r2SCAN run on grain-boundary diffusion of Ga along the Σ11 (113)[1-10] symmetric tilt boundary of fcc Cu (remark: this method missed its lab check) finished: Q along [1-10] (formation + migration) = 1.27 eV, Q along [33-2] (formation + migration) = 1.75 eV, activation energy difference relative to bulk diffusion, along the easiest direction = -0.60 eV, activation energy in the easiest direction minus the bulk value, plus the segregation energy = -0.71 eV
HISS run on O vacancy with 2 neighboring O replaced by 2 N, near the a-Al2O3/a-InGaZnO4 interface, at a depth of 0.2 Å in amorphous InGaZnO4 from interface 1 (remark: one site in one model; a lower structure may be missing; involves a charge at which two N have bonded as N2 or its anion; includes a wider rearrangement of the stack; an unsure charge correction; not checked against measurements) finished: passivation reaction energy (negative if exothermic) exchanging atoms with N2 molecules and O2 molecules, Fermi level at mid-gap of amorphous InGaZnO4 = 4.68 eV
HSE06 on r²SCAN+rVV10 geometries run on polar orthorhombic (Pca21) HfO2 with In on 6.25% of the cation sites and compensating vacancies on 1.56% of the O sites, clamped to the polar phase's (111) plane at -2% biaxial strain, in its own lowest orientation, one quasi-random Hf30In2O63 cell (remark: not checked against measurements) finished: computed energy band gap (counting any defect levels) = 5.08 eV
PBEsol at r²SCAN's lattice run on GaAs, (C_As–As_Ga) defect complex, charge 0, C3v symmetry, local vibrational mode: the highest of 2, 2-fold degenerate finished: vibrational wavenumber in the harmonic approximation using a cell with 64 sites and a single k point = 505 cm^-1
HSE06 run on rutile GeO2, point defect Cu_Ge, charge -2, spin 1/2, about C2h symmetry, nucleus: Ge with 6 O at 1.79 to 1.93 Å, 3.44 Å from the atom with the most spin, mean of 4 alike finished: e²qQ/h of ⁷³Ge = 39.8 MHz, η = 0.45, spin density integrated over the atom's Voronoi cell = 0.000 electrons
r²SCAN + T-matrix and Boltzmann transport run on 4H-SiC, point defect Nb_Si, 4H, Si(k) site, neutral charge state, 1 unpaired electron, defect concentration 1 × 10²⁰ cm⁻³ (remark: this method missed its lab check; leaves out scattering by the defect's spin or reorientation; rough, as its electronic state depends on the k-points; the force constants are rough) finished: mean phonon-defect scattering rate τ⁻¹ at 2 THz from the mass perturbation VM alone = 0.46 ns⁻¹, mean phonon-defect scattering rate τ⁻¹ at 3 THz from the mass perturbation VM alone = 3.1 ns⁻¹, mean phonon-defect scattering rate τ⁻¹ at 4 THz from the mass perturbation VM alone = 16 ns⁻¹, mean phonon-defect scattering rate τ⁻¹ at 6 THz from the mass perturbation VM alone = 300 ns⁻¹, mean phonon-defect scattering rate τ⁻¹ at 8 THz from the mass perturbation VM alone = 95 ns⁻¹, mean phonon-defect scattering rate τ⁻¹ at 12 THz from the mass perturbation VM alone = 59 ns⁻¹
r²SCAN+rVV10 run on hydroxylated hexagonal La2O3(0001), with 10.0 OH per nm², etch step HF(g) → F (on 1 La) + H (on 1 OH), with the surface's La-O parted (HF splitting its H-F bond, starting over La and O), lateral cell size: 1.20 nm² (remark: the surface has many forms, and lower ones may exist; the surface is metastable, as it has a lower form) finished: position of the slab's highest filled level prior to reaction, with the vacuum level set to zero = -4.61 eV, lowest unoccupied level of the slab relative to the vacuum level before reaction = -0.85 eV, change in surface-normal dipole per cell with products adsorbed vs. the pre-reaction surface (outward positive) = -0.23 e Å
PBEsol on rescaled r²SCAN geometries run on cubic NiSi2 (Fm-3m), O at a vacancy trap on the Ni sublattice, O coordination: 2 Si, incl. E_f(V_Ni) vs. elemental Ni, O source: O2 gas (remark: not checked against measurements) finished: energy of solution ΔE_sol (ZPE not included) = 0.37 eV, ZPE-corrected solution energy (ZPE from r2SCAN) = 0.41 eV